r2SCAN predicts that Ta2MoPt [P4/mmm] has a magnitude of the Mo quadrupole coupling constant of 3.18 MHz and a highest ν_NQR(Mo) of 0.955 MHz. r2SCAN predicts that LaCu2Ga [P63/mmc] has a magnitude of the Cu quadrupole coupling constant of 32.4 MHz, a highest ν_NQR(Cu) of 16.2 MHz, an electric field gradient V_zz at Ga of 4.08 ×10²¹ V/m², an electric field gradient asymmetry η at the gallium nucleus of 0.00, a magnitude of the Ga quadrupole coupling constant of 16.9 MHz and a highest ν_NQR(Ga) of 8.43 MHz. r2SCAN predicts that Sr4GeBi [C2/c] has a magnitude of the Bi quadrupole coupling constant of 160 MHz and a highest ν_NQR(Bi) of 25.0 MHz. r2SCAN+rVV10 gives ZnGaSb2 [I-42d] a magnitude of the Ga quadrupole coupling constant of 0.611 MHz, a highest ν_NQR(Ga) of 0.305 MHz, an electric field gradient V_zz at Sb of 5.77 ×10²¹ V/m², an electric field gradient asymmetry η at the antimony nucleus of 0.78, a magnitude of the Sb quadrupole coupling constant of 75.8 MHz and a highest ν_NQR(Sb) of 20.8 MHz.